First-principles data

Crystal & Case & Functional & Remark & Result \\
\hline
a-InGaZnO$_4$ obtained at a quenching rate of 270 K ps⁻¹ & In atom (bonded to 5 O; to 6 O without the defect; 2.98 Å from the defect) at interstitial H (charge +1; as a hydroxyl; nearest metals Zn at 2.3 Å, In at 2.6 Å, Ga at 2.6 Å, Zn at 2.7 Å and In at 3.0 Å) & r2SCAN & such values missed their lab check, which had only other elements; a learned potential made the glass; the sign means little, as η is near 1 & QCC C_Q for In-115 164 MHz; quadrupolar asymmetry parameter η$_Q$ 0.90 \\
amorphous In-Ga-Zn oxide (In:Ga:Zn = 1:1:4) & In atom (with a share of the trapped electrons; neighbours O at 2.13, 2.13 and 2.14 Å; nearest metal In at 2.76 Å; 3.46 Å from the defect) at interstitial H (charge -1; as a hydroxyl; nearest metals Zn at 2.4 Å, Zn at 2.4 Å, Ga at 3.1 Å, In at 3.4 Å and Ga at 3.4 Å) & HSE06 on r2SCAN geometries & such values missed their lab check, which had only other elements; a learned potential made the glass; metals trap two of the electrons, and in HSE06 such forms are almost never as stable as charge +1 & QCC C_Q for In-115 -384 MHz; quadrupolar asymmetry parameter η$_Q$ 0.38 \\
a-In$_2$O$_3$ & In atom (with a share of the trapped electrons; neighbours O at 2.17, 2.25, 2.26 and 2.33 Å; nearest metal In at 3.12 Å; 1.92 Å from the defect) at an O vacancy (charge 0; the missing O was bonded to 3 In; nearest metals In at 1.9 Å, In at 2.4 Å, In at 3.1 Å, In at 3.7 Å and In at 3.8 Å) & HSE06 on r2SCAN geometries & such values missed their lab check, which had only other elements; a learned potential made the glass; the structure isn't a minimum in HSE06; it may ionize in a larger cell; includes a lasting rearrangement of the glass & QCC C_Q for In-115 192 MHz; quadrupolar asymmetry parameter η$_Q$ 0.76 \\
non-crystalline In–Ga–Zn oxide with [In]:[Ga]:[Zn] = 1:2:1 & In atom (bonded to 5 O; to 6 O without the defect; 2.50 Å from the defect) at an O vacancy holding two H (charge +2; as one H on metal and a hydroxyl; the missing O was bonded to 2 In, 1 Ga and 1 Zn; nearest metals Zn at 2.0 Å, Ga at 2.1 Å, In at 2.5 Å, In at 2.9 Å and Ga at 3.2 Å) & HSE06 on r2SCAN geometries & such values missed their lab check, which had only other elements; a learned potential made the glass & QCC C_Q for In-115 -451 MHz \\
amorphous In-Ga-Zn oxide (In:Ga:Zn = 2:1:1) & In atom (with a share of the trapped electrons; neighbours O at 2.11, 2.20, 2.23, 2.37 and 2.41 Å; nearest metal Ga at 2.87 Å; 1.83 Å from the defect) at an O vacancy (charge 0; the missing O was bonded to 1 In, 1 Ga and 1 Zn; nearest metals Ga at 1.4 Å, In at 1.8 Å, Zn at 2.0 Å, In at 3.6 Å and In at 3.8 Å) & HSE06 on r2SCAN geometries & such values missed their lab check, which had only other elements; a learned potential made the glass; the sign means little, as η is near 1 & QCC C_Q for In-115 150 MHz; quadrupolar asymmetry parameter η$_Q$ 0.93 \\
amorphous ternary oxide containing indium and gallium in a mole ratio of 1 to 1 & In atom (bonded to 5 O; to 6 O without the defect; 2.55 Å from the defect) at an O vacancy (charge 0; the missing O was bonded to 4 In; nearest metals In at 1.7 Å, In at 2.1 Å, In at 2.5 Å, In at 2.6 Å and Ga at 3.8 Å) & LAK on r2SCAN geometries & such values missed their lab check, which had only other elements; a learned potential made the glass; includes a lasting rearrangement of the glass & QCC C_Q for In-115 293 MHz \\
amorphous In-Ga-Zn oxide (In:Ga:Zn = 10:1:1) & In atom (bonded to 6 O at 2.10 to 2.29 Å), defect-free, quenched sample 4 & HSE06 on r2SCAN geometries & such values missed their lab check, which had only other elements; a learned potential made the glass & QCC C_Q for In-115 -148 MHz \\
amorphous In-Ga-Zn oxide (In:Ga:Zn = 3:1:2) & In atom (bonded to 6 O at 2.12 to 2.34 Å), defect-free, quenched sample 4 & HSE06 on r2SCAN geometries & such values missed their lab check, which had only other elements; a learned potential made the glass & QCC C_Q for In-115 -171 MHz \\
amorphous ternary oxide containing indium and gallium in a mole ratio of 3 to 1 & In atom (with a share of the trapped electrons; neighbours O at 2.12, 2.12, 2.20 and 2.30 Å; nearest metal In at 2.84 Å; 4.92 Å from the defect) at interstitial H (charge -1; as a hydroxyl; nearest metals In at 2.6 Å, In at 2.7 Å, In at 2.8 Å, In at 2.9 Å and In at 3.1 Å) & r2SCAN & such values missed their lab check, which had only other elements; a learned potential made the glass; it may ionize in a larger cell; metals trap two of the electrons, and in HSE06 such forms are almost never as stable as charge +1 & QCC C_Q for In-115 -189 MHz; quadrupolar asymmetry parameter η$_Q$ 0.16 \\
non-crystalline In–Ga–Zn oxide with [In]:[Ga]:[Zn] = 1:3:2 & In atom (bonded to 6 O; 3.88 Å from the defect) at an O vacancy holding one H (charge +1; as H on metal; the missing O was bonded to 1 Ga and 3 Zn; nearest metals Ga at 1.7 Å, Zn at 2.1 Å, Zn at 2.1 Å, Zn at 2.3 Å and Ga at 3.0 Å) & HSE06 on r2SCAN geometries & such values missed their lab check, which had only other elements; a learned potential made the glass & QCC C_Q for In-115 296 MHz \\
non-crystalline In–Ga–Zn oxide with [In]:[Ga]:[Zn] = 4:1:1 & In atom (bonded to 6 O at 2.11 to 2.46 Å), pristine, quenched model 3 & r2SCAN with semicore states & such values missed their lab check, which had only other elements; a learned potential made the glass & QCC C_Q for In-115 275 MHz \\
non-crystalline In–Ga–Zn oxide with [In]:[Ga]:[Zn] = 5:1:3 & In atom (bonded to 6 O; to 5 O without the defect; 2.98 Å from the defect) at interstitial H (charge +1; as a hydroxyl; nearest metals In at 2.5 Å, In at 2.5 Å, In at 3.0 Å, In at 3.0 Å and In at 3.0 Å) & r2SCAN & such values missed their lab check, which had only other elements; a learned potential made the glass; the sign means little, as η is near 1 & QCC C_Q for In-115 149 MHz; quadrupolar asymmetry parameter η$_Q$ 0.93 \\
non-crystalline In–Ga–Zn oxide with [In]:[Ga]:[Zn] = 2:2:1 & In atom (bonded to 6 O; 3.95 Å from the defect) at interstitial H (charge +1; as a hydroxyl; nearest metals Zn at 2.5 Å, Zn at 2.6 Å, Ga at 2.7 Å, In at 2.7 Å and In at 2.9 Å) & r2SCAN & such values missed their lab check, which had only other elements; a learned potential made the glass & QCC C_Q for In-115 136 MHz; quadrupolar asymmetry parameter η$_Q$ 0.45 \\
non-crystalline In–Ga–Zn oxide with [In]:[Ga]:[Zn] = 3:1:1 & In atom (bonded to 6 O; 3.94 Å from the defect) at interstitial H (charge +1; as a hydroxyl; nearest metals Zn at 2.4 Å, Zn at 2.4 Å, In at 2.6 Å, Zn at 2.8 Å and Zn at 2.9 Å) & HSE06 on r2SCAN geometries & such values missed their lab check, which had only other elements; a learned potential made the glass & QCC C_Q for In-115 193 MHz \\
amorphous In-Zn oxide (In:Zn = 5:1) & In atom (bonded to 6 O; 3.91 Å from the defect) (the lower in coupling of 2 such) at an O vacancy holding two H (charge 0; as two H on metals; the missing O was bonded to 4 In and 1 Zn; nearest metals Zn at 1.7 Å, In at 2.4 Å, In at 2.6 Å, In at 2.7 Å and In at 2.7 Å) & r2SCAN & such values missed their lab check, which had only other elements; a learned potential made the glass & QCC C_Q for In-115 -237 MHz; quadrupolar asymmetry parameter η$_Q$ 0.52 \\
non-crystalline In–Ga–Zn oxide with [In]:[Ga]:[Zn] = 4:2:3 & In atom (bonded to 6 O; 2.77 Å from the defect) at interstitial H (charge +1; as a hydroxyl; nearest metals In at 2.7 Å, Ga at 2.7 Å, In at 2.8 Å, In at 2.8 Å and Ga at 3.2 Å) & LAK on r2SCAN geometries & such values missed their lab check, which had only other elements; a learned potential made the glass & QCC C_Q for In-115 -204 MHz \\